Calculated properties

Al2O3 on GaAs(001) (As-term.), O atom (bonded to 2 Al at 1.66 to 1.67 Å with an angle of 167°; 4.7 Å into the amorphous Al2O3 from the interface) in a stack | r2SCAN ΔSCF on HSE06 geometries (remark: atoms' shifts narrowly missed their lab check; one small model of the interface) | oxygen 1s binding energy minus its average over the interior of the amorphous Al2O3 layer: -1.05 eV
interstitial-type H defect near the boundary of non-crystalline ZrO2 on non-crystalline Al2O3, d = 3.3 Å from interface 1 into a-ZrO2, bonding: 1 O (q = +1), 2 Zr (q = -1) | HSE06 (remark: one site in one model) | net spin magnetic moment in charge state 0: 1 μ_B | minimum bond length at the H atom (H–Zr bond), charge state 0: 2.242 Å | IAO-based partial atomic charge on H at total charge 0: 0.01 e | Hirshfeld spin moment of the H atom carrying the most spin, charge state 0: 0.43 μ_B
bare Mo(110), reaction HfCl4 → HfCl3* + Cl* at a full inhibitor layer of acetic acid (bound by AcOH → C2H3O* + O* + ½ H2; 3.9 per nm²), less one molecule per cell,, 1.54 nm² cell | rev-vdW-DF2//r2SCAN+rVV10 (remark: not checked against measurements) | reaction energy with the products still adsorbed, referenced to the separated reactants: -2.42 eV
the coincidence interface of Al-terminated θ-CuAl2(001) with TiN(001), matched at 1:4 surface cells, rotated by 0°, TiN strained by 0.3% and 0.3% | r2SCAN (remark: an idealized interface) | shortest Al–N interatomic distance across the interface: 1.96 Å | shortest Al–Ti interatomic distance across the interface: 2.92 Å | shortest Cu–N interatomic distance across the interface: 3.82 Å | shortest Cu–Ti interatomic distance across the interface: 3.28 Å
gas-phase reaction PEt3 + NH3 → PEt2(NH2) + C2H6 | transition-state theory on r2SCAN-D4//PBE0-D3(BJ) (remark: not checked against measurements; the barrier from the reactants' complex may be much higher) | log10 of the rate per molecule in s⁻¹ at a co-reactant partial pressure of 100 Pa and 200 °C: -27.9 | log10 of the rate per molecule in s⁻¹ at a co-reactant partial pressure of 100 Pa and 300 °C: -22.6 | log10 of the rate per molecule in s⁻¹ at a co-reactant partial pressure of 100 Pa and 400 °C: -18.8
heavily phosphorus-doped Si3Ge (P-4m2, doping concentration 2.5 × 10²⁰ cm⁻³, 0.694% of the Si sublattice), ordered alloy, periodic array of neutral dopants, site beside 4 Si, at the undoped r2SCAN lattice, a competing form, moved to the site beside 2 Si and 2 Ge, site symmetry mm2 | r2SCAN (remark: not checked against measurements) | energy relative to the preferred configuration with -42m site symmetry: 0.020 eV | mean NN distance d_NN of P: 2.380 Å | shortest nearest-neighbour bond length at the phosphorus atom: 2.344 Å | largest distance from P to a nearest neighbor: 2.416 Å | off-centre displacement of phosphorus: 0.00 Å
elementary step AlClF2* → AlClF* + F* on the Al-terminated (110) surface of γ-TiAl | rev-vdW-DF2 (remark: this method missed its lab check) | E_TS − E_IS, with the adsorbed reactant as initial state: 0.69 eV | energy of the activated complex relative to the reactant in the gas phase: -1.52 eV
gaseous RhO(OH)2⁺, triplet, cation of: dihydroxooxorhodium | ωB97M-V//ωB97X-D3(BJ) (remark: the singlet is spin-contaminated, so the true gap is probably about twice this; a ground state's spin is unsure) | relative electronic energy of the singlet (triplet = 0): 0.04 eV
low-density a-InGaZnO4 (ρ = 5.53 g/cm³), Zn atom (bonded to 4 O; 3.14 Å from the defect) at an O vacancy (charge 0; the missing O was bonded to 1 Ga and 2 Zn; nearest metals Ga at 1.4 Å, Zn at 1.8 Å, Ga at 2.9 Å, Zn at 3.1 Å and Ga at 3.8 Å) | HSE06 on r2SCAN geometries (remark: such values missed their lab check; a learned potential made the glass) | ⁶⁷Zn quadrupolar coupling constant C_Q: 35.2 MHz
the gas-phase silylation IrCp(CO)2 + SiH4 → Ir(SiH3)(CO)2 + CpH | r2SCAN-D4//ωB97X-D3(BJ) (remark: not checked against measurements; a lower saddle may exist) | enthalpy change at 298 K from the separated reactants to the singlet activated complex of step 1 of 2: 107.5 kJ mol⁻¹
AlN, N vacancy defect (Vac_N), M_tot = 1 μ_B at q = 0, M_tot = 0 μ_B at q = -1 | DD-r2SCAN (remark: the spin is unsure) | ε(0/-) − E_v: 5.46 eV | E_c − ε(0/-): 1.19 eV
wet chemical oxidation of the Si-Si bond in silicon (cluster model SiH2(SiH3)-SiH3) by aqueous ClO⁻, 3 additional explicit water molecules, 1 M etchant, single-step oxidation, alternative to the lowest pathway found | ωB97M-V/SMD//B3LYP-D4 (remark: this method missed its lab check) | ΔG‡ at 25 °C (maximum rise in G from the reactants or any prior minimum): 61.0 kJ mol⁻¹
organosilicate glass (SiCOH) with two methyl groups to three Si (modelled as Si27C18O45H54), one CH4 molecule | r2SCAN+rVV10 (remark: not checked against measurements; the glass is a bond-switching model) | insertion energy at the most favorable site (from the gas phase, negative when bound, median across 5 cells): -0.26 eV | ΔE_sol with ZPE (most stable site, relative to the free gas, < 0 if bound, median of 5 cells): -0.22 eV
hydroxylated (010) surface of β-Ga2O3 with OH densities of 5.8 nm⁻² (terminal) and 5.8 nm⁻² (bridging), surface O atom (bonded to Ga, and to Si of the adsorbate; accepting 2 H bonds from O; 0.5 Å below the adsorbate-free surface's top heavy atom) beside the adsorbed product of the step O-H* + SiMe3(NMe2) → O-SiMe3* + HNMe2, adsorbed at a surface density of 0.73 × 10¹⁴ per cm² | PBEsol ΔSCF on r2SCAN+rVV10 geometries (remark: its lab check passed, but had no case like this; the product may have lower forms) | O 1s binding energy (referenced to the vacuum level of the adsorbate-free surface, calibrated to one measured line): 535.77 eV | O 1s CLS relative to the substrate component: 0.00 eV
Σ15 (5-12)[11-2] symmetric tilt grain boundary in CsCl-type RuAl | PBEsol (remark: not checked against measurements) | work of separation: 4.02 J/m2
Ru-site vacancy at the Si-terminated surface of the CsCl-type RuSi(210) slab, unreconstructed surface, lowest-energy termination | PBEsol (remark: the same calculation in r2SCAN missed its lab check on pure metals' adatoms; this ideal face wouldn't be stable in equilibrium) | diffusion barrier E_m along [001]: 1.16 eV
non-crystalline In-Ga oxide of metal composition In:Ga = 1:1, H atom (neighbours Ga at 1.56 Å (which has 3 O); nearest O at 2.44 and 2.71 Å) at interstitial H (charge -1; as H on metal; nearest metals Ga at 1.6 Å, Ga at 2.5 Å, Ga at 2.5 Å, In at 2.9 Å and Ga at 3.2 Å) | r2SCAN (remark: such values missed their lab check, which had only other elements; a learned potential made the glass; usually not the lowest form at this charge) | quadrupolar coupling C_Q(²H): 0.077 MHz | asymmetry parameter η of the electric field gradient tensor: 0.03
missing O atom near the interface of amorphous HfO2 with amorphous InGa3Zn2O8, z = 4.0 Å into a-InGa3Zn2O8 (z = 0 at interface 2), bonding neighbors: 1 Ga, 3 In, E_F = 0 at the a-InGa3Zn2O8 VBM, O2 molecules as chemical potential reference | HSE06 (remark: one site in one model; the defect moves or rebonds away from this site; not converged with the cell's size; not checked against measurements) | E_form(q = +1): -0.03 eV
amorphous In-Ga-Zn oxide (In:Ga:Zn = 5:1:6), O atom (bonded to 2 In and 1 Ga; 3.64 Å from the defect) at interstitial H (charge -1; as a hydroxyl; nearest metals Zn at 2.5 Å, In at 2.6 Å, In at 2.6 Å, Ga at 2.7 Å and Zn at 2.9 Å) | r2SCAN (remark: such values missed their lab check; a learned potential made the glass; it may ionize in a larger cell; metals trap two of the electrons, and in HSE06 such forms are almost never as stable as charge +1) | ¹⁷O quadrupolar coupling constant C_Q: 4.67 MHz | asymmetry parameter η of the electric field gradient tensor: 0.32
a shorted capacitor of tetragonal (P4mm) PbTiO3 (001) between SrO-ended SrRuO3(001) electrodes, 17 cation planes thick, ending in TiO2, cubic perovskite SrRuO3 strained to fit the film, abrupt single-domain model, with Hf in place of all the outermost cations at its top interface, polarized away from the top interface, at the interface that the polarization points away from | r2SCAN+rVV10 (remark: not checked against measurements) | 2D density of Hf(film)···O(electrode) close contacts: 6.6 per nm² | minimum d(Hf–O) across the interface (film Hf, electrode O): 2.43 Å | average Hf(film)–O(electrode) contact distance: 2.43 Å | 2D density of O(film)···Sr(electrode) close contacts: 26.6 per nm² | minimum d(O–Sr) across the interface (film O, electrode Sr): 2.59 Å | average O(film)–Sr(electrode) contact distance: 2.59 Å
the aqueous conversion of [TeCl3(OH)(H2O)] (distorted square pyramidal, singlet) to [TeCl3(OH)] (seesaw, singlet), balanced by liquid water | ωB97M-V/SMD//B3LYP-D4 with no outer waters (remark: not checked against measurements) | ΔG° at 25 °C: 6.4 kJ mol⁻¹
amorphous WO3 with an OH density of 4.1 nm⁻², as a model of native W oxide, reaction [C2H3O2]* + Ru(EtCp)2 → EtCp* + [C2H3O2]Ru(EtCp) (Ru(EtCp)2 = bis(ethylcyclopentadienyl)ruthenium) at a full inhibitor layer of acetic acid (bound by AcOH + OH* → C2H3O2* + H2O; 3.4 per nm²), less one molecule per cell,, cell footprint 1.46 nm² | rev-vdW-DF2//r2SCAN+rVV10 (remark: not checked against measurements; a higher saddle may lie on the way; an inhibitor lifts off the surface, over an unknown barrier; from a constrained structure, not a true saddle; may be too low, as electrons probably enter the slab's coarsely sampled conduction band; one patch of a glass that a learned potential made) | transition-state energy relative to the separated reactants: 1.58 eV
Ta((CH3)3CNH2)N adsorbed on N-terminated ε-TaN(10-11) | RPBE//rev-vdW-DF2 (remark: the same calculation in rev-vdW-DF2 missed its lab check) | formation energy w.r.t. Ta(s) + CH4(g) + NH3(g) + H2(g): 2.33 eV
clean Si0.75Ge0.25(001)-2×1, band of the symmetric Si-H stretch of SiH3 bonded to Si (one mode per cell) at the reacting site after the step SiH4(g) → SiH3* + H* (at the two atoms of one dimer (bare Si and bare Si)), cell covering 2.4 square nanometres | r2SCAN+rVV10 (remark: the product may have lower forms) | harmonic frequency: 2188 cm-1 | anharmonicity-corrected wavenumber (Morse model): 2109 cm-1 | harmonic frequency with H replaced by D: 1559 cm-1
hexagonal La2O3 (P-3m1, #164), La vacancy defect (Vac_La), spin magnetic moments of 0 and 1 μB in charge states -1 and -2, respectively, metastable in charge state -2 | r2SCAN (remark: one charge is never the lowest (negative U); such values missed their lab check) | reorganization energy in charge state -2, from the optimized geometry of charge state -1: 3.31 eV
Ni (single atom) / free-standing pristine 1L 1H-NbS2 | r2SCAN+rVV10 on rev-vdW-DF2 geometries (remark: this method missed its lab check; noisy, as this method makes the sheet falsely magnetic) | E_ads at the most favorable site, referenced to the isolated atom, positive for binding: 4.17 eV | ΔE_TS for atom permeation, referenced to the gas-phase atom: -1.39 eV
3-layer stack of GaSe in AbbA BaaB AbbA stacking, bottom-up stacking notation, uppercase anions | LDA (remark: not checked against measurements) | VBM relative to the vacuum level above: -5.452 eV | conduction band minimum relative to the top vacuum level: -4.101 eV
Ge, N substitutional (N_Ge), at the measured lattice, charge 0, spin 1/2, about C3v symmetry, nucleus: Ge with 4 Ge at 2.45 to 2.46 Å, 8.26 Å from the atom with the most spin, mean of 6 alike | HSE06 (remark: probably depends on the cell's size; sensitive to the k-mesh) | net unpaired spin inside the atomic Voronoi polyhedron: 0.006 electrons | spin-up minus spin-down s occupation in the atom's PAW sphere: 0.002 electrons | p-orbital spin population in the atom's PAW sphere: 0.001 electrons
zinc-blende GeSi (F-43m), Ga on Si's site, with the pure elements as reservoirs | rev-vdW-DF2 with HSE06 band edges (remark: not checked against measurements) | formation energy with the Fermi level at midgap: 0.06 eV | ground-state defect charge for E_F − E_V = E_g/2: -1 e
D024 Pd3Zr, at the r2SCAN equilibrium geometry | r2SCAN+SOC + Boltzmann transport with a constant mean free path (remark: not checked against measurements) | three-axis-averaged transverse orbital Δρ/ρ(0) at Bℓ = 100 T nm (ℓ the mean free path): 0.79 % | three-axis-averaged transverse orbital Δρ/ρ(0) at Bℓ = 1000 T nm (ℓ the mean free path): 33 % | longitudinal orbital MR (three-axis average, field × mean free path = 100 T nm): 0.15 % | longitudinal orbital MR (three-axis average, field × mean free path = 1000 T nm): 4.3 %
amorphous In-Ga-Zn oxide (In:Ga:Zn = 3:1:2), Ga atom (bonded to 4 O at 1.83 to 1.91 Å), defect-free, quenched sample 5 | r2SCAN (remark: such values missed their lab check; a learned potential made the glass) | C_Q(⁷¹Ga): -13.5 MHz | asymmetry parameter η of the electric field gradient tensor: 0.67
TiF4 (Pnma, #62) | rev-vdW-DF2 (remark: has imaginary modes) | volume per atom: 14.3 A^3/atom